Computed values

According to ωB97M-V//r2SCAN+rVV10, the reaction Sn* + F* + CH3COOH(g) → Sn(CH3COO)* + HF(g) at a top Sn atom (originally bonded to 6 F) on SnF4(001) (1.65 nm² cell) (remark: not checked against measurements) has a ΔE_rxn for the ligand-uptake step of -0.26 eV.

At the ωB97M-V//r2SCAN+rVV10 level, the reaction GaCl3(CH3CN)* + CH3CN(g) → GaCl3(CH3CN)2* at a top Ga atom (originally bonded to 3 O) on bare β-Ga2O3(010) (1.37 nm² cell) (remark: not checked against measurements; a state may be metastable; the surface is metastable, as it has a lower form) shows a ΔE_rxn for the ligand-uptake step of -0.70 eV.

According to RPBE//r2SCAN+rVV10, the reaction Ca* + F* + SiI4(g) → CaI* + SiFI3(g) at a top Ca atom (originally bonded to 7 F) on CaF2(111) (1.52 nm² cell) (remark: not checked against measurements) has a ΔE_rxn for the ligand-uptake step of -0.36 eV.

According to r2SCAN+rVV10, the reaction Cr(acac)* + F* + Hacac(g) → Cr(acac)2* + HF(g) at a top Cr atom (originally bonded to 5 F) on fivefold site of CrF₃(011̄2) (in-plane supercell area: 1.27 nm2) (remark: not checked against measurements; a state may be metastable; crowded by its periodic images) has a ΔE_rxn for the ligand-uptake step of -0.52 eV.